Calculated properties

r2SCAN+rVV10 run on TlSn2Cl5 in I4/mcm finished: density = 4.73 g/cm³, energy above competing phases = -17 meV/atom, cohesive energy = 3.22 eV/atom
PBE run on Hf in Im-3m finished: density = 13.30 g/cm³, cohesive energy = 6.23 eV/atom, states at Fermi level = 1.85 per eV per atom [expt.: density 12.61 g/cm³ (bcc, 2273 K); Hf (α, A3, P63/mmc): cohesive energy 148 kcal/mol (heat of sublimation at 298 K)]
r2SCAN run on Zr3O2N2F2 in P-3m1 finished: density = 5.95 g/cm³, energy above competing phases = 109 meV/atom, cohesive energy = 6.80 eV/atom
r2SCAN+rVV10 run on K2Ag2ZrTe4 in C222 finished: density = 4.99 g/cm³, energy above competing phases = 16 meV/atom, cohesive energy = 3.55 eV/atom
r2SCAN run on TmZnIn in P6_3mc finished: density = 8.90 g/cm³, energy above competing phases = -64 meV/atom, states at Fermi level = 0.14 per eV per atom
r2SCAN run on YZr4Si3 in Cmcm finished: density = 5.53 g/cm³, energy above competing phases = 44 meV/atom, cohesive energy = 5.94 eV/atom, states at Fermi level = 0.42 per eV per atom
r2SCAN run on Li5O2F in Imm2 finished: density = 2.00 g/cm³, energy above competing phases = 52 meV/atom
r2SCAN run on TiVN2 in R-3m, no spin finished: density = 5.83 g/cm³, cohesive energy = 6.29 eV/atom, states at Fermi level = 0.539 per eV per atom
r2SCAN+rVV10 run on Y2ZrSb2 in I4/mmm finished: density = 6.32 g/cm³, energy above competing phases = 19 meV/atom, cohesive energy = 5.17 eV/atom, states at Fermi level = 0.52 per eV per atom
PBE run on La2AgAu in Fm-3m finished: density = 8.78 g/cm³, energy above competing phases = 23 meV/atom, cohesive energy = 4.03 eV/atom, states at Fermi level = 1.00 per eV per atom
r2SCAN+D4 run on LaBi2O4Cl in P4/mmm finished: density = 7.72 g/cm³
r2SCAN run on TlZn26S26F in P1 finished: density = 4.31 g/cm³, cohesive energy = 3.17 eV/atom
r2SCAN run on Zr3Nb2GaSi3 in P6_3/mcm finished: density = 6.53 g/cm³, cohesive energy = 5.97 eV/atom, states at Fermi level = 0.261 per eV per atom
r2SCAN+rVV10 run on CsCl-type thallium monobromide finished: density = 7.68 g/cm³, energy above competing phases = -204 meV/atom, cohesive energy = 2.87 eV/atom [expt.: density 7.458 g/cm³ (cubic), cohesive energy 2.4 eV per atom]
r2SCAN+rVV10 run on LuBN2 in R-3m finished: density = 6.77 g/cm³, energy above competing phases = 159 meV/atom, cohesive energy = 6.74 eV/atom
PBE run on Cu3ZnTe4 in P-3m1 finished: density = 5.75 g/cm³, energy above competing phases = 55 meV/atom, cohesive energy = 2.78 eV/atom, states at Fermi level = 0.51 per eV per atom
r2SCAN run on Sc2Ni2Sn in P4/mbm finished: density = 6.43 g/cm³, energy above competing phases = 8 meV/atom, cohesive energy = 4.72 eV/atom, states at Fermi level = 0.69 per eV per atom
r2SCAN run on NpAu2Pb in Fm-3m finished: density = 14.94 g/cm³, energy above competing phases = 23 meV/atom, cohesive energy = 3.97 eV/atom, states at Fermi level = 0.41 per eV per atom
r2SCAN+rVV10 run on Sr4N2ICl in R-3m finished: density = 4.56 g/cm³, energy above competing phases = 4 meV/atom, cohesive energy = 4.06 eV/atom
r2SCAN+rVV10 run on Li4TiS4 in I-4 finished: density = 1.90 g/cm³, energy above competing phases = 99 meV/atom, cohesive energy = 4.08 eV/atom
r2SCAN run on ThNiGe in P6_3/mmc finished: density = 10.05 g/cm³, energy above competing phases = -57 meV/atom, cohesive energy = 5.63 eV/atom, states at Fermi level = 0.40 per eV per atom
r2SCAN+rVV10 run on lithium aluminum ditelluride in Pnma finished: density = 3.96 g/cm³, cohesive energy = 3.36 eV/atom
r2SCAN run on CaSc2Se4 in Fd-3m finished: density = 3.86 g/cm³, energy above competing phases = 89 meV/atom, cohesive energy = 4.88 eV/atom
r2SCAN run on Cs2Li3GaO4 in Ibam finished: density = 4.70 g/cm³, energy above competing phases = -26 meV/atom, cohesive energy = 3.95 eV/atom
r2SCAN+D4 run on RhOF in Pmmn finished: density = 6.65 g/cm³, energy above competing phases = 62 meV/atom
rev-vdW-DF2 run on Tl2SrXeSe2 in R-3m finished: density = 5.65 g/cm³
PBE run on 1T-niobium(IV) sulfide in P-3m1 finished: density = 4.00 g/cm³, energy above competing phases = 33 meV/atom, cohesive energy = 5.40 eV/atom, states at Fermi level = 0.65 per eV per atom [expt.: NbS2 (phase not stated): density 4.4 g/cm³, cohesive energy 5.68 eV per atom]
r2SCAN+D4 run on CuSbI in P-3m1 finished: density = 5.75 g/cm³, energy above competing phases = 74 meV/atom
r2SCAN run on CaRu6P4 in P-6m2 finished: density = 8.36 g/cm³, energy above competing phases = 22 meV/atom, cohesive energy = 5.57 eV/atom, states at Fermi level = 0.40 per eV per atom
r2SCAN+rVV10 run on LaRuSi in P4/nmm finished: density = 6.98 g/cm³, cohesive energy = 6.08 eV/atom, states at Fermi level = 0.73 per eV per atom
r2SCAN run on AlB2-type magnesium diboride finished: density = 2.67 g/cm³, energy above competing phases = -34 meV/atom, cohesive energy = 4.87 eV/atom, states at Fermi level = 0.22 per eV per atom [expt.: density 2.57 g/cm³ (hexagonal, 298 K), cohesive energy 323.3 kcal/mol (derived from the formation enthalpy)]
r2SCAN run on Ba2N in R-3m, no spin finished: density = 4.49 g/cm³, cohesive energy = 3.54 eV/atom, states at Fermi level = 0.579 per eV per atom